formula  symmetry  case  functional  remark  vacuum work function [eV]  measured
Ta2W2Mo  I4mm  (110) surface, 9.1 Å film  PBEsol  -  4.76  -
TiSSe  -  Te substituting for S in a sheet, 1 in 12  PBE  doubtful  5.27  -
trigonal ZrSeTe  P3m1  sheet, 2 layers  LDA  -  5.18  -
tetragonal ZrTiCoSi2  I-4m2  (100) slab, 3.8 Å film  PBEsol  -  3.75  -
ZrSi  -  (010) film, about 8 Å thick, with Sn for the outermost Si  PBEsol  -  4.23  -
WGeSi  Cmcm  (001) surface, 4.6 Å film  r2SCAN  -  4.89  -
monoclinic ZrGeSi  C2/c  (001) slab, 11.3 Å film  PBE  -  3.50  -
Fe2Ni  P-3m1  (10-10) surface, 13.5 Å film  LDA  -  4.66  -
Pt  -  (001) slab, 15.6 Å film  LDA  -  6.01  Pt (Fm-3m): work function = 5.4 eV
tetragonal VSb2  I4/mcm  (101) slab, 10.5 Å film  PBEsol  -  4.23  -
θ-TaN  P-6m2  (11-20) surface, 5.9 Å film  revPBE  -  4.26  TaN (phase not stated): work function = 4.3 eV (film, approximate, gate metal)
Heusler VMn2Al  -  (110) slab, 6.1 Å film  r2SCAN  doubtful  4.44  -
α-Bi2Pd  C2/m  (110) surface, 8.2 Å film  PBE  -  4.13  -
orthorhombic MnCoB4  Pmm2  (110) slab, 4.7 Å film  PBEsol  doubtful  5.20  -
orthorhombic TiTaGe2  Amm2  (010) slab, 4.5 Å film  PBE  -  3.55  -
Ag  Fm-3m  (001) surface, 8.1 Å film  PBE  -  4.00  work function = 4.64 eV (fcc, single crystal, (001) face)
tetragonal FeS  P4/nmm  sheet, 3 layers  PBE+D3(BJ)  doubtful  4.81  -
delafossite CuInO2  R-3m  (10-10) surface, 4.8 Å film  PBEsol  -  5.43  -
orthorhombic CoFe  Cmmm  (010) slab, 8.0 Å film  PBEsol  -  5.05  -
tetragonal Ti3CN2  I4/mmm  (001) slab, 12.7 Å film  PBEsol  -  3.02  -
HfNbCN  R3m  (11-20) surface, 7.9 Å film  r2SCAN  -  3.31  -
B2 LuAu  -  (110) slab, 7.4 Å film  PBEsol  -  3.55  -
Pt2Mo-type VNi2  Immm  (001) surface, 15.0 Å film  PBE  -  4.90  -
B20 FeSi  -  (001) slab, 6.6 Å film  r2SCAN  doubtful  4.63  -
MnZn  Pm-3m  (110) surface, 8.3 Å film  PBEsol  -  4.76  -
ZrPtSi  Pnma  (001) surface, 15.2 Å film  PBE  -  3.84  -
orthorhombic SbTe2I  Pmma  (001) slab, 17.0 Å film  PBEsol  -  4.98  -
cubic MnS2  Pa-3  (001) slab, 10.9 Å film  PBEsol  -  4.94  -
orthorhombic ordered W0.5Mo0.5  Pmm2  (010) slab, 20.0 Å film  PBEsol  -  4.77  -
HfSeTe  -  S-for-Se substitution (S_{Se}) in a sheet, 1 in 12  BLYP  doubtful  4.41  -
tetragonal CaNi2Ge2  I4/mmm  (100) slab, 4.0 Å film  PBEsol  -  4.00  -
rhombohedral PdNi  R-3m  (10-10) slab, 6.1 Å film  r2SCAN  -  4.75  -